| Formula | Case | Functional | Remark | Result |
|---|---|---|---|---|
| gas-phase reaction BaCl2 → BaCl + Cl | - | ωB97M(2)//PBE0-D3(BJ) | not checked against measurements | bond dissociation enthalpy at 298 K 475.1 kJ/mol |
| gas-phase reaction Sn(NH2)3(NMe2) → Sn(NH2)2(NMe2) + NH2 | - | r²SCAN-D4//PBE0-D3(BJ) | not checked against measurements | bond dissociation enthalpy at 298 K 260.5 kJ/mol |
| gas-phase reaction Ta(NMe2) → Ta + NMe2 | - | CCSD(T)//PBE0-D3(BJ) | not checked against measurements; spin-orbit coupling is treated only roughly; the program warned about an electronic state | bond dissociation enthalpy at 298 K 305.7 kJ/mol |
| gas-phase reaction Cr(CO)5(OH2) → Cr(CO)5 + H2O | - | ωB97M(2)//PBE0-D3(BJ) | this method missed its lab check; a structure keeps a stray imaginary mode | bond dissociation enthalpy at 298 K 83.6 kJ/mol |
| the gas-phase reaction Si(NH2)(NMe2)3 → Si(NH2)(NMe2)2 + NMe2 | - | CCSD(T)//PBE0-D3(BJ) | not checked against measurements | bond dissociation enthalpy at 298 K 417.6 kJ/mol |
| gas-phase reaction Ti(OMe)3(OiPr) → Ti(OMe)2(OiPr) + OMe | - | ωB97M(2)//PBE0-D3(BJ) | not checked against measurements | bond dissociation enthalpy at 298 K 392.3 kJ/mol |
| the gas-phase reaction GeH2(NCMe) → GeH2 + MeCN | NCMe: acetonitrile | ωB97M-V//PBE0-D3(BJ) | not checked against measurements | bond dissociation enthalpy at 298 K 60.9 kJ/mol; Gibbs energy of reaction at 298 K and 1 bar 27 kJ/mol; Gibbs energy of reaction at 500 K and 1 bar 2 kJ/mol; Gibbs energy of reaction at 700 K and 1 bar -22 kJ/mol |
| gas-phase reaction Cu(nacnac)(OH2) → Cu(nacnac) + H2O | nacnac: N,N'-dimethyl-2,4-pentanediiminato | ωB97M(2)//PBE0-D3(BJ) | this method missed its lab check | bond dissociation enthalpy at 298 K 27.5 kJ/mol |
| gas-phase reaction Sc(NEtMe)3 → Sc(NEtMe)2 + NEtMe | - | r²SCAN-D4//PBE0-D3(BJ) | not checked against measurements | bond dissociation enthalpy at 298 K 340.2 kJ/mol |
| gas-phase reaction TiH2 → TiH + H | - | ωB97M-V//PBE0-D3(BJ) | not checked against measurements | bond dissociation enthalpy at 298 K 269.5 kJ/mol; Gibbs energy of reaction at 298 K and 1 bar 240 kJ/mol; Gibbs energy of reaction at 500 K and 1 bar 219 kJ/mol; Gibbs energy of reaction at 700 K and 1 bar 198 kJ/mol |
| gas-phase reaction ZrF4(C2H4) → ZrF4 + C2H4 | - | ωB97M(2)//PBE0-D3(BJ) | not checked against measurements | bond dissociation enthalpy at 298 K 30.3 kJ/mol |
| gas-phase reaction TiCl4(NMe3) → TiCl4 + NMe3 | - | CCSD(T)//PBE0-D3(BJ) | not checked against measurements | bond dissociation enthalpy at 298 K 78.2 kJ/mol |